Within r2SCAN+rVV10, AlCaCsTe₃ [Cmcm] is found to have a theoretical smallest direct band-gap energy Eg,dir of 1.66 eV and a theoretical band gap including spin-orbit coupling of 1.52 eV.
Within HSE, Pb2ZrTiO6 [Pm] is found to have a theoretical smallest direct band-gap energy Eg,dir of 3.50 eV, a theoretical band gap including spin-orbit coupling of 3.23 eV and a theoretical SOC-corrected minimum direct gap of 3.23 eV.